compound & symmetry & case & functional & result & experimental value \\
\hline
Ba$_2$CuZn & R3m & - & PET-OMat-S (machine-learned potential) & minimum optical phonon frequency ω$_{min}$ at the Γ point (imaginary modes negative) 40.31 cm⁻¹ & - \\
Rb$_3$InI$_4$ & Cmmm & - & PET-OMat-S (machine-learned potential) & minimum optical phonon frequency ω$_{min}$ at the Γ point (imaginary modes negative) 19.02 cm⁻¹ & - \\
titanium & P6/mmm & +1.2% uniaxial strain along [1-100] & DFT-PBEsol & minimum optical phonon frequency ω$_{min}$ at the Γ point (imaginary modes negative) 140.4 cm⁻¹ & - \\
magnesium orthosilicate & Fd$\bar{3}$m & - & DFT (r2SCAN) & minimum optical phonon frequency ω$_{min}$ at the Γ point (imaginary modes negative) 213.2 cm⁻¹; average lattice thermal conductivity at 300 K 35.31 W/mK; mean κ$_{lat}$ of the monoisotopic crystal at T = 300 K 36.53 W/mK & Mg2SiO4 (forsterite, Pnma): thermal conductivity = 5.12 W/(m K) (average over directions) \\
NbTa$_2$C$_2$ & R$\bar{3}$m & - & DFT (r2SCAN) & minimum optical phonon frequency ω$_{min}$ at the Γ point (imaginary modes negative) 104.9 cm⁻¹ & - \\
CdZn$_3$Se$_3$Te & R3m & - & HISS & minimum optical phonon frequency ω$_{min}$ at the Γ point (imaginary modes negative) 57.66 cm⁻¹ & - \\
YAuSe$_2$ & C2/m & - & DFT-PBEsol & minimum optical phonon frequency ω$_{min}$ at the Γ point (imaginary modes negative) 50.03 cm⁻¹; average electronic part of the relative permittivity 7.038; long-wavelength index of refraction (isotropic average) 2.653 & - \\
Ga$_6$PAs$_5$ & P$\bar{4}$m2 & - & DFT (r2SCAN) & minimum optical phonon frequency ω$_{min}$ at the Γ point (imaginary modes negative) 57.56 cm⁻¹; average lattice thermal conductivity at 300 K 32.77 W/mK; κ$_L$ perpendicular to c at 300 K 36.68 W/mK; mean κ$_{lat}$ of the monoisotopic crystal at T = 300 K 33.45 W/mK & - \\